Computed values

| Compound | Symmetry | System | Theory | Remark | Result |
|---|---|---|---|---|---|
| BaMo6Te6 | P-6 | neutral Te vacancy (site 1 of 2), 26-atom cell, from the pure elements | r2SCAN+D3(BJ) | - | formation energy 2.79 eV |
| TaTiCo₆ intermetallic | Pmm2, #25 | - | r2SCAN+rVV10 | doubtful | calculated energy gap 0.00 eV |